Calculated properties

According to r2SCAN, TaCoRuCu (space group Pmmm) has an enthalpy of formation of -0.12 eV per atom.
At the r2SCAN level, Ca2MgCu4Ga3 (space group P-4m2) shows a principal component of the electric field gradient at the calcium site of 0.90 ×10²¹ V/m², a calcium electric field gradient (EFG) asymmetry parameter of 0.39, an absolute value of eQV_zz/h at the calcium nucleus of 0.892 MHz, a highest nuclear quadrupole resonance frequency of calcium of 0.188 MHz, a principal component of the electric field gradient at the magnesium site of 0.28 ×10²¹ V/m² and a magnesium electric field gradient (EFG) asymmetry parameter of 0.00.
According to r2SCAN, FrAl2F7 (space group P2/m) has a r²SCAN energy gap without spin-orbit interaction of 7.48 eV.
At the r2SCAN level, Hf3Zr3GeSb2 (space group P-62m) shows a 11 component of the elastic stiffness tensor in Voigt notation of 223 GPa, a 12 component of the elastic stiffness tensor in Voigt notation of 95.0 GPa, a 13 component of the elastic stiffness tensor in Voigt notation of 81.0 GPa, a 33 component of the elastic stiffness tensor in Voigt notation of 197 GPa and a 44 component of the elastic stiffness tensor in Voigt notation of 74.3 GPa.
According to r2SCAN+rVV10, Re2TeSe2S (space group P-1) has an enthalpy of formation of -0.43 eV per atom.
According to r2SCAN, Ta6W5Mo (space group Immm) has a calculated band gap of 0.00 eV.
At the r2SCAN+U level, iron(III) phosphate (FePO4) (space group I-4) shows a net magnetic moment μ of 0.00 Bohr magnetons per atom.
At the HSE06 level, La2Pt4InSb3 (space group P-4m2) shows a calculated energy gap including spin-orbit interaction of 0.00 eV.
At the r2SCAN shifted to the HSE06 gap level, bismuth titanate niobate (Bi3TiNbO9) (space group P21) shows a RI (long-wavelength limit) of 2.36, an optical permittivity ε_opt of 5.58, a refractive index at a wavelength of 589 nm of 2.45, a birefringence in the long-wavelength limit of 0.050, a Δn at 589 nm of 0.059 and a Vd of 23.
According to r2SCAN+U, NaBaCrF6 (space group P312) has an absolute value of eQV_zz/h at the barium nucleus of 30.7 MHz, a highest nuclear quadrupole resonance frequency of barium of 15.3 MHz, a principal component of the electric field gradient at the chromium site of 0.037 ×10²¹ V/m², a chromium electric field gradient (EFG) asymmetry parameter of 0.00, an absolute value of eQV_zz/h at the chromium nucleus of 0.135 MHz and a highest nuclear quadrupole resonance frequency of chromium of 0.068 MHz.
At the r2SCAN level, BaNi2Ga9 (space group P6/mmm) shows a reflectance at 450 nm of 68 %, a reflectance at 550 nm of 69 %, a reflectance at 633 nm of 67 % and a reflectance at 650 nm of 68 %.
At the r2SCAN level, LiTaO2 (space group P63/mmc) shows a mean atomic volume of 9.5 Å3/atom.